Simulation summary

CdInBr3 (space group Cmcm, orthorhombic) was studied in DD-RSH-CAM with spin-orbit coupling, where its calculated Eg equals 3.81 eV.
ScCoB2 (space group Pnma, orthorhombic) was studied in DFT-PBE, where its calculated Eg equals 0.00 eV.
scheelite zirconium germanate was studied in DFT-HSE06, where its calculated Eg equals 5.81 eV.
Within DFT-HSE06, Cs2CdZnCl6 (space group Fm-3m) is found to have a calculated Eg of 3.13 eV.
As2TeSe2 (space group P21/c, monoclinic) was studied in DFT-HSE06, where its calculated Eg equals 1.64 eV. In the lab, As2TeSe2 (amorphous) shows an optical gap of 1.01 eV (optical absorption edge).
Within r2SCAN+rVV10, Cs2Te (cesium telluride) (space group Pnma, orthorhombic) is found to have a calculated Eg of 2.36 eV. As measured, it has a band gap of 3.3 eV.
Within r2SCAN+rVV10, Ac4C2Cl5 (space group Immm, orthorhombic) is found to have a calculated Eg of 0.00 eV.
Mo3B2Se9 (space group P-62m, hexagonal) was studied in DFT-HSE06, where its calculated Eg equals 1.16 eV.
Within DFT-HSE06, Li2S (lithium sulfide) (space group P63mc, hexagonal) is found to have a calculated Eg of 4.57 eV.
Within DFT-HSE06, ZnInTe2Br (space group I-42d, tetragonal) is found to have a calculated Eg of 2.14 eV.
Sb2(HPO3)3 (space group P-1, triclinic) was studied in DFT-HSE06, where its calculated Eg equals 5.06 eV.
KSn2I5 (space group I4/mcm, tetragonal) was studied in DFT-HSE06, where its calculated Eg equals 2.00 eV.